Crystal & Space group & System & Theory & Remark & Result & measured \\
\hline
cubic BN & - & (001)-plane biaxial strain: +2% & DFT (LDA) & - & hole mass (harmonic mean over directions) 0.518 m_e & - \\
NaH & Fm-3m & - & DFT-PBEsol & - & hole mass (harmonic mean over directions) 1.409 m_e; shear modulus (Hill average) 20.41 GPa; Young's modulus (Hill average) 47.75 GPa; elastic constant C11 47.54 GPa; elastic constant C12 12.41 GPa; elastic constant C44 22.56 GPa & - \\
CdCSe$_{3}$ & R-3c & - & DFT (r2SCAN) & - & hole mass (harmonic mean over directions) 0.742 m_e & - \\
CdPbSe$_{2}$ & P-4m2 & - & r2SCAN+SOC & - & hole mass (harmonic mean over directions) 0.644 m_e & - \\
GeC & R-3m & +2.4% [0001] uniaxial strain, lateral dimensions fixed & GFN1-xTB (tight binding) & - & hole mass (harmonic mean over directions) 0.216 m_e; energy relative to the unstrained cell 7.657 meV/atom; uniaxial stress, positive in tension 7.581 GPa & - \\
3C-SiC & - & -3.6% (001) biaxial strain, out-of-plane dimension fixed & DFT (LDA) & doubtful & hole mass (harmonic mean over directions) 0.528 m_e & unstrained SiC (3C, F-43m): hole mass = 0.45 m_e \\
2H-AlN & - & - & DFT (LDA) & - & hole mass (harmonic mean over directions) 0.709 m_e & - \\
hexagonal CdS & - & at a pressure of 6 GPa & TASK & - & hole mass (harmonic mean over directions) 0.471 m_e & CdS (P63mc) at ambient pressure: hole mass = 0.8 m_e (density-of-states) \\
GaB$_{2}$N$_{2}$P & I-4m2 & - & DFT-PBEsol & - & hole mass (harmonic mean over directions) 0.331 m_e; shear modulus (Hill average) 163.9 GPa; Young's modulus (Hill average) 391.5 GPa; elastic constant C11 447.1 GPa; elastic constant C12 38.48 GPa & - \\
ordered Mg$_{0.5}$Hg$_{0.5}$S & P-4m2 & (001)-plane biaxial strain: -1% & DFT-PBEsol & - & hole mass (harmonic mean over directions) 0.336 m_e; shear modulus (Hill average) 16.13 GPa; Young's modulus (Hill average) 44.41 GPa; elastic constant C11 89.47 GPa; elastic constant C12 39.44 GPa & - \\
ZnCS$_{3}$ & R-3c & - & DFT-PBEsol & - & hole mass (harmonic mean over directions) 0.740 m_e; shear modulus (Hill average) 27.21 GPa; Young's modulus (Hill average) 71.78 GPa; elastic constant C11 134.1 GPa; elastic constant C12 56.75 GPa & - \\
pyrite-type MgSe$_{2}$ & Pa-3 & - & BLYP & - & hole mass (harmonic mean over directions) 0.820 m_e & - \\
layered LiCoO2 & R-3m & -3% (10-10) biaxial strain & DFT (r2SCAN) & doubtful & hole mass (harmonic mean over directions) 3.772 m_e & - \\
GaBP$_{2}$ & P-4m2 & - & GLLB-SC & - & hole mass (harmonic mean over directions) 0.259 m_e & - \\
In$_{3}$P$_{2}$As & I-4m2 & - & DFT (r2SCAN) & - & hole mass (harmonic mean over directions) 0.120 m_e & - \\
CaAl$_{2}$C$_{2}$ & P-3m1 & - & DFT (r2SCAN) & - & hole mass (harmonic mean over directions) 0.472 m_e & - \\
tetragonal perovskite PbTiO$_{3}$ & - & - & DFT-PBE & - & hole mass (harmonic mean over directions) 0.494 m_e & - \\
hexagonal Li$_{3}$P & - & - & DFT-PBE & - & hole mass (harmonic mean over directions) 0.658 m_e & - \\
ordered Sc$_{0.5}$In$_{0.5}$N & P-4m2 & - & WC & - & hole mass (harmonic mean over directions) 1.105 m_e & - \\
AlScIn$_{2}$N$_{4}$ & I-4m2 & - & DFT-PBEsol & - & hole mass (harmonic mean over directions) 0.814 m_e & - \\
KTaO3 & Pm-3m & - & LAK & doubtful & hole mass (harmonic mean over directions) 1.512 m_e & - \\
hexagonal Na$_{3}$Sb & P6$_{3}$/mmc & (0001)-plane biaxial strain: -1% & DFT (r2SCAN) & - & hole mass (harmonic mean over directions) 0.361 m_e; energy relative to the unstrained cell 1.150 meV/atom; mean in-plane stress, positive in tension -0.623 GPa & - \\
zinc-blende CdTe & - & - & DFT (r2SCAN) & - & hole mass (harmonic mean over directions) 0.206 m_e & hole mass = 0.66 m_e (zincblende) \\
CsBiSe2 & R-3m & - & vdW-DF-C09 & doubtful & hole mass (harmonic mean over directions) 0.618 m_e & - \\